Computed values

Compound  Space group  System  Method  Remark  Result
c-indium(III) oxide  -  indium vacancy (V<sub>In</sub>), charge +1, spin 1, on the In site with 6 O at a mean 2.19 Å, about C1 symmetry, nucleus: O with 3 In at 2.17 to 2.29 Å, with the most spin  HSE06 hybrid DFT  a lower, rearranged state exists; the state is in doubt  ¹⁷O principal hyperfine coupling constant (smallest in magnitude) 41.1 MHz; ¹⁷O HFC principal value A<sub>ii</sub> (second largest in magnitude) 41.5 MHz; principal component of A(¹⁷O) with the largest absolute value -155 MHz; core spin-polarisation contribution to A<sub>iso</sub>(¹⁷O) 56.2 MHz
sinoite (disilicon dinitride oxide)  -  oxygen–vacancy complex (O<sub>N</sub>–V<sub>Si</sub>), energetically preferred configuration in each charge state  r2SCAN meta-GGA  the supercell may bias an open shell's anisotropy; not checked against measurements  P<sub>min</sub> (q = 0), lowest principal value of the elastic dipole tensor P<sub>ij</sub> (P > 0 for expansion) -30.9 eV; middle principal value of the elastic dipole tensor P<sub>ij</sub> at q = 0 (positive = expands the crystal) -4.2 eV; P<sub>1</sub> in the 0 charge state (elastic dipole principal values ordered P<sub>1</sub> ≥ P<sub>2</sub> ≥ P<sub>3</sub>, positive for dilatation of the crystal) 4.8 eV
diamond-cubic Ge  Fd-3m  Si on Ge's site next to interstitial O, at the measured lattice, charge 0, atom: O with 1 Si at 1.61 Å and 1 Ge at 1.79 Å, part of the defect  r²SCAN ΔSCF  such values missed their lab check; one k-point can split like atoms by about 0.3 eV  ΔE<sub>B</sub>(O 1s) relative to O_i (q = 0) 0.61 eV; O 1s initial-state CLS vs. O_i (q = 0) 0.24 eV; O 1s XPS shift due to final-state effects (referenced to interstitial oxygen in the 0 charge state) 0.37 eV
baddeleyite-type hafnia  -  tin–hydrogen complex (Sn<sub>Hf</sub>–H<sub>i</sub>), charge 0, spin 1/2, about C1 symmetry, nucleus: O with 3 Hf at 2.12 to 2.20 Å and 1 Sn at 2.24 Å, 2.24 Å from the atom with the most spin  HSE06 hybrid DFT  this charge is never the stable one  ¹⁷O A<sub>iso</sub> -106 MHz; anisotropic ¹⁷O hyperfine coupling constant b (A∥ = a + 2b) -13.1 MHz; ¹⁷O quadrupolar coupling constant C<sub>Q</sub> -1.09 MHz; electric field gradient asymmetry parameter 0.33; net unpaired spin inside the atomic Voronoi polyhedron 0.097 electrons; atomic s spin population ρ<sub>s</sub> (PAW sphere) 0.012 electrons
low-density amorphous InGaZnO<sub>4</sub> (5.24 g/cm³) with one O atom replaced by N  -  where the host O had bonds of 1.82 Å to Ga, 1.90 Å to Zn and 2.11 Å to In  HSE06 (relaxed in HSE06)  a learned potential made the glass; not checked against measurements, and a related check on crystals missed; one site in one model  (0/1+) CTL below the CBM 1.59 eV; (0/1+) CTL above the VBM 1.14 eV
gas-phase dissociative attachment (e + BH<sub>2</sub>(AsH<sub>3</sub>) → AsH<sub>3</sub> + BH<sub>2</sub>⁻)  -  -  PBE0-D3(BJ)//ωB97X-D3(BJ)  not checked against measurements; a ground state's spin is unsure; the neutral has a lower form  thermochemical reaction threshold ΔE(0 K) 0.84 eV
V–Tl pair (neutral atoms, isolated)  -  lowest electronic state identified  scalar-relativistic r²SCAN  -  HOMO level at 0.3 Å separation -5.67 eV; HOMO level at 0.35 Å separation -5.59 eV; HOMO level at 0.4 Å separation -3.87 eV; HOMO level at 0.45 Å separation -4.05 eV; HOMO level at 0.5 Å separation -4.04 eV; HOMO level at 0.6 Å separation -4.56 eV
gaseous SiEt(NMe2)2⁻  -  singlet, anion of: bis(dimethylamido)(ethyl)silicon  ωB97X-D3(BJ)  -  ZPE 6.223 eV
5-layer stack of BN in Ab Bc Cb Ac Cb stacking  -  stacking listed bottom to top, anions in uppercase  optB86b-vdW  not checked against measurements  lattice parameter fixed to that of the isolated monolayer 2.510 Å; areal binding energy per interlayer interface 25.47 meV/Å^2; electrostatic potential jump from the vacuum below to the vacuum above 139.1 mV; 2D electric polarization along the upward surface normal 1.232 pC/m
reaction Ir(EtCp)(cod)* → Ir(cyclo[CCH2CH2CHCHCH2CH2CH])(EtCp)* + H* on Ir(111) precovered with 5.0 O per nm²  -  1.61 nm² cell, cod: 1,5-cyclooctadiene  harmonic transition-state theory on RPBE//rev-vdW-DF2  the barrier may be too high, as the path starts above the reactants' lowest state; any barrier to entering the layer is left out; may be too fast, as any rise to the separated fragments isn't counted  log10 of the reactive sticking coefficient at 300 °C, neglecting site blocking by the layer -18.8
reaction [Zn(H<sub>3</sub>SiO<sub>4</sub>)(H<sub>2</sub>O)<sub>5</sub>]⁺ + H<sub>3</sub>SiO<sub>4</sub>⁻ ⇌ [Zn(H<sub>3</sub>SiO<sub>4</sub>)<sub>2</sub>(H<sub>2</sub>O)<sub>3</sub>] + 2 H<sub>2</sub>O in aqueous solution  -  ligand, in any protonation state: silicate  r²SCAN-D4/SMD//B3LYP-D4 with no outer waters  the same calculation in ωB97M-V/SMD missed its lab check; the method's mean absolute error on like measurements is 8.8 log units  log stability constant (log₁₀ K) at 25 °C 9.1
gaseous MnS  -  name: manganese monosulfide  ωB97M-V//ωB97X-D3(BJ)  not checked against measurements; spin-contaminated  vertical IE 8.02 eV; AIE 7.93 eV
hydroxylated monoclinic ZrO<sub>2</sub>(-111) with 4.5 bridging OH/nm²  -  reaction O-Zr(NMe2)3* + O3 → O-Zr(NMe2)2(NMeCH2-OOOH)* (oxidant's insertion; following O-H* + Zr(NMe2)4 → O-Zr(NMe2)3* + HNMe2; the grafted Zr is bonded to two O of the surface), 1.33 nm² supercell  transition-state theory on rev-vdW-DF2//r²SCAN+rVV10  not checked against measurements; a higher saddle may lie on the way; a lower path may exist; an electron probably moves on adsorption; one determinant describes ozone poorly; the surface has already gained unpaired spins  log10(k/s⁻¹) from the adsorbed state at 100 °C 1.9; log10(k/s⁻¹) from the adsorbed state at 200 °C 4.4; log10(k/s⁻¹) from the adsorbed state at 300 °C 6.1; log10(k/s⁻¹) from the adsorbed state at 400 °C 7.3
initially bare Ni(100), after adsorbing 16.7 S per nm²  -  removal of one surface atom as Ni(g), 0.96 nm² cell  RPBE//r²SCAN+rVV10  not checked against measurements; a rebuilt layer, which a real surface needn't reach; an upper bound; its electronic state is in doubt  E<sub>rem</sub>, lowest value among the sites found, any ligands sourced from the surface 3.88 eV
reaction Se(SH)<sub>2</sub>(g) + e⁻ → Se(SH)⁺(g) + SH⁻(g) + e⁻  -  -  ωB97M-V//ωB97X-D3(BJ)  not checked against measurements; a ground state's spin is unsure  thermochemical reaction threshold ΔE(0 K) 8.96 eV
Zn-doped GaAs (F-43m, 6.25% of Ga sites substituted, 1.4×10²¹ cm⁻³)  -  periodic charge-neutral doping, pristine r2SCAN lattice constants, SOC not included  HSE06 on r²SCAN geometries  not checked against measurements  doped-to-undoped band velocity ratio at the Fermi surface, corrected for supercell band folding 1; Fermi-surface spectral weight of the unfolded band 91 %; Zn-derived fraction of the band at the Fermi level E<sub>F</sub> 3.5 %; replaced-atom character of the undoped band at the Fermi surface 1.8 %
CF3 adsorbed on bare Co(0001)  -  coverage 1.19 per nm², intact  vdW-DF2  the same calculation in r2SCAN+rVV10 missed its lab check  adsorbate binding energy E<sub>b</sub> (more negative = stronger binding) -1.75 eV
perovskite-structured SrSnO<sub>3</sub>  -  (001) epilayer, 0% equibiaxial strain, Pnma, pseudocubic axes chosen so that a ≤ b  DFT-LDA  the same calculation in r2SCAN+rVV10 missed its lab check; r2SCAN+rVV10 missed a lab check of how strain shifts anatase's soft mode  ω<sub>soft</sub> (E ∥ a) 158 cm⁻¹; soft phonon frequency for polarization along b 147 cm⁻¹; frequency of the c-polarised soft phonon 158 cm⁻¹; ratio of the soft-mode dielectric strength to the ionic permittivity along a 0.11; soft-mode fraction of the ionic dielectric constant along b 0.30; soft-mode share of the c-axis lattice permittivity 0.10
A-type lanthana  -  substitutional tungsten impurity at the lanthanum site (W<sub>La</sub>)  HSE06 hybrid DFT  -  zero-phonon line energy E<sub>ZPL</sub> for capture of a hole by the defect with charge +2 3.31 eV; relaxation energy E<sub>rel</sub> (hole capture, initial charge +2) 1.18 eV; mean phonon energy ħω for hole capture at q = +2 67 meV; lower-bound Huang-Rhys factor for capture of a hole by the defect with charge +2 17.8; classical barrier ΔE<sub>b</sub> for non-radiative hole capture in the +2 charge state 0.96 eV; free-to-bound emission peak (radiative hole capture, initial q = +2) 2.13 eV
α-Al2O3  R-3c  Sb on Al's site, net spin 1 μB at charge -3 and 0 μB at charge -4, in a metastable form at charge -4  DD-r²SCAN  one charge is never the lowest (negative U); an unsure charge correction; such barriers missed their lab check, and real ones can be far lower  classical electron capture barrier at charge -3 from the configuration coordinate diagram 0.05 eV; Marcus barrier for electron capture in charge state -3 0.05 eV
amorphous In-Ga oxide (In:Ga = 2:1)  -  defect-free, quenched sample 1  LAK ΔSCF on r²SCAN geometries  such values missed their lab check; a learned potential made the glass  shift in the average binding-energy separation (O 1s minus In 3d) with respect to crystalline In<sub>2</sub>O<sub>3</sub> 0.06 eV; Δ(ΔBE) vs. crystalline β-Ga<sub>2</sub>O<sub>3</sub> (mean O 1s BE minus mean Ga 2p BE) -0.34 eV
gaseous ZrCl3(acac)  -  name: (acetylacetonato)trichlorozirconium  ωB97X-D3(BJ)  -  shortest Zr–Cl bond length (central atom to ligand) 2.342 Å; largest Zr–Cl separation between centre and ligand 2.363 Å; shortest Zr–O bond length (central atom to ligand) 2.058 Å; largest Zr–O separation between centre and ligand 2.137 Å; smallest chlorine–zirconium–chlorine angle 99 degrees; θ<sub>max</sub>(Cl–Zr–Cl) 116 degrees
MgCp2 adsorbed on Si(100)-(2×1), with one Cl on each dimer atom  -  coverage 0.85 per nm², intact  RPBE-D3//r²SCAN+rVV10  not checked against measurements  adsorbate binding energy E<sub>b</sub> (more negative = stronger binding) -0.42 eV
cubic diamond (carbon)  -  manganese at an interstitial site (Mn<sub>i</sub>), defects of charge +1 at 1×10²⁰ cm⁻³, 300 K, single-mode relaxation time approximation, no scattering by free electrons or holes  PBEsol (partly with r²SCAN force constants) + T-matrix and Boltzmann transport  the same calculation in r2SCAN missed its lab check on dopants that give free carriers; from a small supercell, whose images affect the defect strongly; rough, as a distortion around the defect is nearly unstable  vibrational frequency below which modes carry 50% of the phonon heat flux 3.7 THz; phonon mean free path Λ corresponding to a normalized cumulative thermal conductivity of 50% 360 nm
gaseous FeI  -  name: iron monoiodide  r²SCAN-D4//ωB97X-D3(BJ)  not checked against measurements; probably a little low, as the bonds to iodine come out too short  anion vertical detachment energy 1.86 eV
Zn-Hf co-doped wurtzite AlN with 16.7% Zn and 16.7% Hf on the cation sites  -  (0001)-oriented film at -1% biaxial strain, single Al<sub>32</sub>Zn<sub>8</sub>Hf<sub>8</sub>N<sub>48</sub> special quasirandom structure, monodomain  DFT (PBEsol)  not checked against measurements  stress-form piezoelectric constant (e33) 1.95 C/m²; stress-form piezoelectric constant (e31) -0.72 C/m²; stress-form piezoelectric constant (e15) -0.39 C/m²; effective piezoelectric stress coefficient e<sub>31</sub>,f of a clamped film -1.62 C/m²
inward hopping of N at the Rh (100) facet  -  1.7 N atoms per nm², from the lowest-energy adsorption site to the lowest-energy subsurface site at depth ≤ 2.15 Å  rev-vdW-DF2 + harmonic transition-state theory  -  log10 k (k in s⁻¹) at 200 °C -5.5; log10 k (k in s⁻¹) at 300 °C -2.3; log10 k (k in s⁻¹) at 400 °C -0.1
bare W(110)  -  reaction Hf(OtBu)4 → C16H35HfO4* + H* (by C-H scission; Hf(OtBu)4 = tetrakis(tert-butoxo)hafnium) at a full inhibitor layer of pyridine (bound by pyridine → C5H4N* + ½ H2; 4.7 per nm²), less one molecule per cell,, 1.48 nm² cell, gas at 10 Pa  transition-state theory on r²SCAN+rVV10  not checked against measurements; assumes that the H is carried off; the inhibitors move aside, over an unknown barrier; with estimated vibrations  log10 of the site-normalized net reaction rate in s⁻¹ at 150 °C, with competing channels neglected -5.6; log10 of the site-normalized net reaction rate in s⁻¹ at 250 °C, with competing channels neglected -5.9; log10 of the site-normalized net reaction rate in s⁻¹ at 350 °C, with competing channels neglected -6.1
Zn–Xe pair (neutral atoms, isolated)  -  pair energy minus the sum of the isolated-atom energies, lowest state found  scalar-relativistic r²SCAN  not checked against measurements  interatomic potential at 1.3 Å 50.95 eV; interatomic potential at 1.4 Å 35.06 eV; interatomic potential at 1.5 Å 24.41 eV; interatomic potential at 1.6 Å 17.18 eV; interatomic potential at 1.8 Å 8.775 eV; interatomic potential at 2 Å 4.695 eV
(100) HfF<sub>4</sub> surface  -  reaction HfH* + F* + H2(g) → HfH2* + HF(g) at a top Hf atom (originally bonded to 6 F), 1.52 nm² supercell  HSE06-D3(BJ)//r²SCAN+rVV10  not checked against measurements  reaction energy of the ligand's uptake 1.94 eV
HfO<sub>2</sub> in the tetragonal P42/nmc phase with 12.5% gallium and 12.5% tantalum substitution on the cation sublattice  -  cell and ions relaxed to zero stress, single Hf<sub>24</sub>Ga<sub>4</sub>Ta<sub>4</sub>O<sub>64</sub> SQS cell  HSE06 on r²SCAN+rVV10 geometries  the same calculation in r2SCAN+rVV10 missed its lab check; the tetragonal cell is distorted, and is tetragonal only on average  energy relative to the polar orthorhombic Pca2_1 phase -8.9 meV per formula unit
the reaction H2O* + O* → 2 OH* on Ru(10-11)  -  -  RPBE//rev-vdW-DF2  not checked against measurements  reaction energy with each species adsorbed separately 0.07 eV